Calculated properties

Rb2Zn5P4 in Cmcm by r²SCAN shifted to the HSE06 gap -> calculated excess of the optical onset over the energy gap 0.74 eV, energy at which direct absorption first reaches 10 per micrometre 2.61 eV, α_direct at λ = 589 nm 0.036 per μm, ideal PCE at 0.5 μm absorber thickness (direct transitions only) 11.1 %
CuYSrSi₃ in Fmmm, No. 69 by DFT-r2SCAN -> cell volume per atom 20 A^3/atom
Nb2GaC MAX phase in P63/mmc by DFT-r2SCAN -> reflectance trough wavelength 620 nm, reflectivity at the bottom of the spectral dip 47 %
SnCuTi₂ in P4/mmm, No. 123 by DFT-r2SCAN -> bulk resistivity times mean free path along the axis where the product is largest 56.0 ×10⁻¹⁶ Ω m²
CuSn(NH3)2(OH)6 in P-1 by DFT-HSE06 -> calculated band gap 4.3 eV
PuScF₆ in Fm3̄m, No. 225 by r²SCAN+U -> ⟨q_Bader⟩(Sc) 2.28 e, ⟨q_Bader⟩(Pu) 2.39 e, ⟨q_Bader⟩(F) -0.78 e
Ga₃PdNb₁₂ in Pmmm, No. 47 by DFT-r2SCAN -> enthalpy of formation -0.2 eV per atom
SrWN3 in P1 by DFT-r2SCAN -> elastic constant C45 -7.3 GPa, elastic constant C46 2.8 GPa, elastic constant C56 15.0 GPa
TaCrScO₆ in P4₂nm, No. 102 by r²SCAN+U -> enthalpy of formation -3.0 eV per atom
GaAuSc₄O in Cmcm, No. 63 by DFT-r2SCAN -> ⟨q_Bader⟩(Sc) 1.55 e, ⟨q_Bader⟩(Au) -2.50 e, ⟨q_Bader⟩(Ga) -2.15 e, ⟨q_Bader⟩(O) -1.53 e
ordered Zr₀.₅Ti₀.₅Ag₂ in P4/mmm, No. 123 by DFT-r2SCAN -> magnitude of CQ(Ti) 16.6 MHz, highest NQR transition frequency for Ti 3.56 MHz
In₉Au₄La₁₁ in Cmmm, No. 65 by DFT-r2SCAN -> ⟨q_Bader⟩(La) 1.30 e, ⟨q_Bader⟩(Au) -1.47 e, ⟨q_Bader⟩(In) -0.94 e